Calculated properties

| Compound | System | Theory | Remark | Computed E_g between filled and empty bands (doped supercell, sampled k-points) [eV] |
|---|---|---|---|---|
| 2H polytype of MoS2 (P63/mmc) with oxygen replacing 6.25% of the sulfur (2.3×10²¹ dopant atoms per cm³) | bulk layered compound, periodic impurities in the neutral charge state, lattice vectors from r2SCAN+rVV10 before doping, SOC off | TASK on r2SCAN+rVV10 geometries | not checked against measurements; other states lie between the host-like edges | 0.794 |
| heavily boron-doped In2O3 (Ia-3) with 6.25% indium-site substitution (1.9×10²¹ cm⁻³) | periodic neutral impurity centers of point group 1, first coordination shell of 6 O, pristine r2SCAN lattice vectors, non-SOC calculation | r²SCAN | not checked against measurements; another form is close in energy, and other methods may prefer it; other states lie between the host-like edges | 1.366 |
| rutile GeO2 (P42/mnm) with Mo/(Mo+Ge) = 6.25% (2.2×10²¹ cm⁻³) | non-SOC calculation, ordered array of neutral impurities, host at its undoped r2SCAN lattice constants | LAK on r2SCAN geometries | not checked against measurements; other states lie between the host-like edges | 0.782 |
| GaN (hexagonal, P63mc) with 6.25% Ti occupancy on the Ga site (2.7×10²¹ cm⁻³) | neutral dopants repeated periodically, r2SCAN lattice constants of the undoped host, site symmetry m (C_s), SOC neglected | HSE06 on r2SCAN geometries | not checked against measurements; another form is close in energy, and other methods may prefer it; other states lie between the host-like edges | 0.567 |
| Se-substituted In2O3 (Ia-3, 2.08% of O atoms replaced, dopant density 9.5×10²⁰ cm⁻³) | non-SOC calculation, ordered array of neutral impurities, host at its undoped r2SCAN lattice constants | r²SCAN | not checked against measurements; other states lie between the host-like edges | 1.024 |